Compound & System & Theory & Remark & Energy of sublimation in the static-lattice approximation [kJ mol⁻¹] & Subl. enthalpy (298 K, ΔE_static − 2RT approximation) [kJ mol⁻¹] & D4 vdW part of the vibrationless sublimation energy [kJ mol⁻¹] \\
\hline
solid Ti(C8H16O2S)2 (C8H16O2S has SMILES CC(C)([O-])CSCC(C)(C)[O-]) & C2/c molecular crystal with 2 formula units in the primitive unit cell & PBE0-D4//rev-vdW-DF2 & the same calculation in rev-vdW-DF2 missed its lab check on differences between like compounds & 118.3 & 113.4 & 131.1 \\